With r2SCAN+rVV10, we obtain for Bi3SbTe6 [R3m] a calculated energy gap of 0.56 eV.
Calculations on TiNiAl6 [C2/m] (C2/m order with 50% unlike pairs) with HSE12s yield a calculated energy gap of 0.00 eV.
Calculations on InGa<sub>5</sub>P<sub>2</sub>As<sub>4</sub> [Pm] (+2.4% biaxial strain parallel to (001), zero out-of-plane strain) with DSH yield a calculated energy gap of 1.12 eV.
With rVV10, we obtain for C<sub>16</sub>F<sub>8</sub>I<sub>2</sub> [P2<sub>1</sub>/c] (under 6 GPa pressure) a calculated energy gap of 1.81 eV.